{"compound": "Ru(0001) surface with a (2×2) overlayer of O in hcp hollows at 0.25 ML coverage", "system": "band of the Al-C stretch of CH3 bonded to Al (mixed with the rock of CH3 bonded to Al; one mode per cell) at the reacting site after the step AlMe3 → AlMe2* + Me*, 1.0 nm² cell", "method": "GGA-PBEsol", "remark": "not checked against measurements; the product may have lower forms", "IR intensity per cell with the field normal to the surface [km/mol]": 16}
{"compound": "NiCl2(10-14) with an extra NiCl2 formula unit", "system": "reaction Ni(NMe2)* + Cl* → NiCl(NMe2)(g) at the added Ni atom (originally bonded to 4 Cl), 1.44 nm² cell", "method": "HSE06-D3(BJ)//r2SCAN+rVV10", "remark": "not checked against measurements", "desorption energy of the volatile etch product [eV]": 1.79}